{"formula": "hexagonal Sc3Hf3MnTeSe", "sg": "P-6", "xc": "MACE-MPA-0 (machine-learned potential)", "compression modulus [GPa]": 78}
{"formula": "orthorhombic HfNb2Ge", "sg": "Cmcm", "case": "(001) surface plane, thickness t = 4.1 Å", "xc": "r²SCAN", "average distance from each atom to its closest neighbor [Å]": 2.681, "film thickness (nucleus to nucleus) [Å]": 2.363, "shortest interatomic distance d_min [Å]": 2.622}